With r2SCAN+rVV10, we obtain for the reaction P(SiH3)3(g) → P(SiH3)2* + SiH3* (dissociative adsorption; the two halves go to facing atoms of two dimer rows) at whichever two nearby dimer atoms give the lowest path (bare Ge and bare Ge) on clean Ge(001) 2×1 (2.56 nm² cell) (remark: not checked against measurements) an adsorption energy before reaction, E(adsorbed) − E(separated) of -1.45 eV, a ΔE_rxn from the separated reactants to the product of -1.56 eV and a ΔE_rxn from the separated reactants to the product, at the most favourable site found of -2.17 eV.
Calculations on the reaction Ru(cyclo[C(C(CH3)2)CHCHC(CH3)CHCH])(chd)* → Ru(chd)* + cyclo[C(C(CH3)2)CHCHC(CH3)CHCH]* on Ru(10-11) (chd: 1,3-cyclohexadiene) with RPBE//rev-vdW-DF2 (remark: this method puts whole depositions too far uphill; an adsorbate's ring lies on the surface, and has nearly left its metal) yield a reaction energy with each species adsorbed separately of -0.79 eV.
With r2SCAN+rVV10, we obtain for zb-GaN:Li,Ti with Li on 2.08% and Ti on 4.17% of cation sites (stress-free, one quasi-random Ga45Ti2LiN48 cell) an effective CN of Ga of 4.0, an average first-shell bond length of Ga of 1.944 Å, an effective CN of Li of 4.0, an average first-shell bond length of Li of 2.018 Å, an effective CN of Ti of 4.0 and an average first-shell bond length of Ti of 1.923 Å.
With RPBE on r2SCAN geometries, we obtain for antimony diffusion by exchange with a vacancy in cubic hafnium carbide (HfC) [#225] (on Hf's site, paired with a vacancy of Hf, rich limits set by the pure elements or spontaneous vacancies, ignoring other compounds) (remark: the same calculation in r2SCAN missed its lab check; a lower path may be missing; diffusion in real samples may be far faster) a diffusion activation energy at the equilibrium vacancy concentration under Hf-rich conditions of 10.51 eV and a diffusion activation energy at the equilibrium vacancy concentration under C-rich conditions of 9.39 eV.
Calculations on a shorted capacitor of wurtzite Zn0.67Mg0.33O (0001) between Si-ended NiSi2(111) electrodes (8 cation planes thick, ordered alloy with zigzag chains of the rarer cation, fluorite-type NiSi2 strained to fit the film, abrupt single-domain model, planes counted from the interface that the polarization points away from) with r2SCAN+rVV10 (remark: not checked against measurements) yield an out-of-plane polar shift between the cation and anion sublattices at cation layer 1 of 0.52 Å, an out-of-plane polar shift between the cation and anion sublattices at cation layer 2 of 0.60 Å, an out-of-plane polar shift between the cation and anion sublattices at cation layer 3 of 0.60 Å, an out-of-plane polar shift between the cation and anion sublattices at cation layer 4 of 0.61 Å, an out-of-plane polar shift between the cation and anion sublattices at cation layer 5 of 0.61 Å and an out-of-plane polar shift between the cation and anion sublattices at cation layer 6 of 0.60 Å.
With r2SCAN on r2SCAN+rVV10 geometries, we obtain for an O atom (bonded to 3 Cu of the surface; one of 2 alike) of the adsorbed product of the step O2 → O* + O* (O2 dissociates at its O-O bond) on pristine copper (111) substrate (coverage 1.14 per nm²) (remark: the product may have lower forms) a ground-state q_Bader(O) of -0.99 e, a QTAIM charge of O in the presence of the core hole, including the hole's charge of -0.72 e and an adsorbate's uptake of Bader electrons in response to core ionisation (overstates the charge transfer) of 0.72.
With r²SCAN, we obtain for a Ga atom (bonded to 4 O; 3.27 Å from the defect) at interstitial H (charge -1; as H on metal; nearest metals Zn at 1.6 Å, Ga at 1.7 Å, Zn at 3.0 Å, Ga at 3.2 Å and In at 3.3 Å) in a-InGaZnO4 obtained at a quenching rate of 3 K ps⁻¹ (remark: such values missed their lab check; a learned potential made the glass; usually not the lowest form at this charge) a ⁷¹Ga NMR quadrupolar coupling parameter C_Q of 28.3 MHz and a η_Q of 0.81.
With LDA on r2SCAN+rVV10 geometries, we obtain for an unsupported 6-cation-layer (111) slab cleaved from ferroelectric o-ZrO2 (Pca21) (polar axis c, with 1 × (OH⁻ added on the positive face and H⁺ added on the negative face), doped with 1 Ti for Zr per 46 Å² cell, dopants in the outermost cation layer at the polarization's negative face) (remark: not checked against measurements; sensitive to the arrangement of H) a ΔE_vac(doped) − ΔE_vac(undoped) with ΔE_vac taken as positive minus negative polar face of -0.11 eV.
Calculations on the gas-phase electron-impact dissociative ionization Sc(OAc)3 + e⁻ → OAc⁺ (rearranged) + Sc(OAc)2 + 2e⁻ with ωB97M-V//ωB97X-D3(BJ) (remark: not checked against measurements) yield a thermodynamic energy threshold E_thr at 0 K of 13.40 eV.
Calculations on an O atom (bonded to 4 Zn; 3.57 Å from the defect) at interstitial H (charge -1; as a hydroxyl; nearest metals Zn at 2.7 Å, In at 2.7 Å, Zn at 2.8 Å, Zn at 3.1 Å and Zn at 3.1 Å) in In-Zn-O in the amorphous phase (In:Zn at. ratio 1:2) with LAK on r2SCAN geometries (remark: such values missed their lab check; a learned potential made the glass; it may ionize in a larger cell; metals trap two of the electrons, and in HSE06 such forms are almost never as stable as charge +1; includes a lasting rearrangement of the glass; the sign means little, as η is near 1) yield a ¹⁷O NMR quadrupolar coupling parameter C_Q of -2.53 MHz.
With RPBE//rev-vdW-DF2, we obtain for the SiH3Cl* → SiH2Cl* + H* step on a CoSi(100) slab with Co/Si termination and 0.6 iPr-dad per nm² already adsorbed (1.56 nm² cell, iPr-dad: 1,4-diisopropyl-1,4-diazabutadiene) (remark: not checked against measurements; it may split as it lands) a reaction energy with each species adsorbed separately of -0.07 eV.
With r2SCAN ΔSCF, we obtain for the silicon–boron complex (Si_Al–B_Al) in aluminum nitride (AlN) (charge -1, atom: B with 3 N at 1.66 to 1.68 Å and 2 Al at 2.19 to 2.21 Å, part of the defect) (remark: such values missed their lab check, which had only other elements) a B 1s core-level shift with respect to B_Al in the 0 charge state of -3.22 eV, an initial-state component of the B 1s XPS chemical shift, referenced to boron substituting for aluminum in the 0 charge state of -2.77 eV and a B 1s XPS shift due to final-state effects (referenced to boron substituting for aluminum in the 0 charge state) of -0.45 eV.
Calculations on F on C's site next to Ga on Si's site in 4H-SiC [P63mc] (4H polytype, charge +1, spin 1/2, on the hexagonal site of Si and the quasi-cubic site of C, about C1 symmetry, nucleus: F with 2 Si at 1.87 to 1.88 Å, part of the defect, 2.57 Å from the atom with the most spin) with DD-PBE0 on HSE06 geometries (remark: this charge is never the stable one) yield an isotropic ¹⁹F hyperfine coupling constant of 1683 MHz, an anisotropic hf coupling A_aniso of ¹⁹F (A∥ = A_iso + 2A_aniso) of 57.9 MHz and a N↑ − N↓ in the atom's Voronoi cell of 0.118 electrons.
With RPBE on r2SCAN geometries, we obtain for an V atom dissolved interstitially in amorphous W64B20N16 (relaxed from the largest voids, mean over sites) (remark: the same calculation in r2SCAN missed its lab check; a learned potential made the glass; some hops don't start from their lowest state; single hops understate the barrier to diffusion) a lowest single-hop migration barrier of 1.76 eV and a saddle-point solution energy of the lowest-barrier hop vs. bulk V of 1.40 eV.
Calculations on Ti_Zn-doped Zn2SnO4 (P4122) at 3.12% Zn-site occupancy, 7.7×10²⁰ cm⁻³ (periodic array of neutral dopants, site beside 6 O, at the undoped r2SCAN lattice, no spin-orbit coupling) with r²SCAN (remark: not checked against measurements) yield a magnetic moment per impurity atom of 0.96 Bohr magnetons, a local magnetic moment of Ti of 0.84 Bohr magnetons and a local magnetic moment on the neighbors of Ti of -0.03 Bohr magnetons.
Calculations on the sulfur–platinum complex (S_Si–Pt_Si) in silicon (Si) (charge +1, spin 1/2, about C1 symmetry, nucleus: Pt with 3 Si at 2.33 to 2.35 Å and 1 S at 2.45 Å, part of the defect and with the most spin) with HSE (remark: transition-metal guests' couplings missed their lab check; much of the isotropic part may be the PAW potential's error; the orbital term is left out, and may be large) yield an A_iso(¹⁹⁵Pt) of -298 MHz.
Calculations on the aqueous species Ce(C2O4)(OH)(H2O)5⁺ (square antiprismatic, singlet, ligand bound by 2 carboxyl O; ligand, in any protonation state: oxalate) with ωB97M-V/SMD//B3LYP-D4 with no outer waters yield a Ce–O(carboxy) WBI of 0.62, a Wiberg bond order of the Ce–hydroxide bond of 1.29, a WBI_min(Ce–OH2) of 0.33 and a max. WBI(Ce–OH2) of 0.35.
Calculations on zirconium-site antimony in baddeleyite (zirconia) (net spin 1 μB at charge 0 and 0 μB at charge -1) with HSE06 + one-dimensional multiphonon theory (remark: one charge is never the lowest (negative U); such values missed their lab check badly, and real capture can be far faster) yield an electron capture cross section by direct multiphonon emission at 300 K for the defect in charge state 0 of 1.3e-18 cm², an electron capture cross section by direct multiphonon emission at 150 K for the defect in charge state 0 of 4.6e-19 cm², an electron capture cross section by direct multiphonon emission at 450 K for the defect in charge state 0 of 4.3e-18 cm², a nonradiative electron capture coefficient at 300 K, direct multiphonon emission, for a center initially in charge state 0 of 8.4e-12 cm³/s and an E_a of the electron capture cross section around 300 K, defect initially in charge state 0 of 0.07 eV.
With PBEsol on HSE06 geometries, we obtain for magnesium-site cobalt in magnesium oxide (MgO) (charge -1, spin 1, about Oh symmetry) a sum of Co atomic spin populations of 1.85 electrons, a sum of Mg atomic spin populations of -0.01 electrons and a sum of O atomic spin populations of 0.16 electrons.
With r2SCAN + T-matrix and Boltzmann transport, we obtain for phosphorus-site tin in zinc-blende aluminum phosphide (charge +1, 2 unpaired electrons, no free-carrier scattering) (remark: this method missed its lab check on dopants that give free carriers; the defect's scattering is probably a little low; leaves out scattering by the defect's spin or reorientation; rough, as its electronic state depends on the k-points) a 300 K lattice thermal conductivity at a defect density of 1E17 cm-3 of 104 W/(m K), a κ_L at 300 K with 1 × 10¹⁸ defects/cm³ of 95.3 W/(m K), a lattice heat conductivity for 1 × 10¹⁹ defects per cubic centimeter at 300 K of 68.2 W/(m K), a lattice thermal conductivity κ_L (300 K, 1e20 defects/cm³) of 28.4 W/(m K) and a 300 K lattice thermal conductivity at a defect density of 1E21 cm-3 of 7.76 W/(m K).
Calculations on cadmium-site carbon in cadmium telluride (CdTe) with DD-RSH-CAM yield a most positive stable charge of 2 e and a lower limit of the stable charge states of 0.00 e.
Calculations on Y on B's site at the coherent twin boundary on (111) in cubic boron arsenide (BAs) [#216] (a rotation twin, charge 0) with r2SCAN (VASP) (remark: not checked against measurements) yield an E_seg at the site nearest the fault plane, negative for binding of 0.014 eV, an E_seg at the most stable site near the fault, negative for binding of -0.233 eV and a change in the fault energy per 1% of sites (of the B sites, estimated for a dilute random solution) of 2.8 mJ/m².
Calculations on an O atom (bonded to 2 In and 1 Zn; 3.25 Å from the defect) at interstitial H (charge -1; as a hydroxyl; nearest metals Zn at 2.4 Å, Zn at 2.4 Å, Ga at 2.8 Å, In at 2.9 Å and Ga at 3.0 Å) in amorphous multicomponent oxide with In, Ga and Zn cations in a mole ratio of 2:1:1 with r²SCAN (remark: not checked against measurements; a learned potential made the glass; it may ionize in a larger cell; metals trap two of the electrons, and in HSE06 such forms are almost never as stable as charge +1; without the cell's charged background, about 0.2 eV higher per unit of positive charge; with the core hole its sign may differ) yield an O 1s binding energy shift without final-state effects, relative to the O average in the defect-free film of -0.38 eV and an initial-state contribution to the O 1s binding energy shift, referenced to the same atom with no defect present of -0.27 eV.
With r²SCAN, we obtain for Nb at the coincidence interface between Ru(0001) and bcc Ta(110) (one solute atom per 0.76 nm², matched at 6:5 surface cells, rotated by 19.5°, Ta strained by 0.2% and -1.8%) (remark: this method missed its lab check; an idealized interface, with no sites tried inside the Ta; the conductor would break within itself first) a Rice-Wang strengthening energy per solute atom (positive = strengthening, negative = embrittling), solute remaining on the Ta surface of 1.77 eV and a work of separation with solute minus that without, per area (solute on the Ta side of the fracture) of 0.37 J/m^2.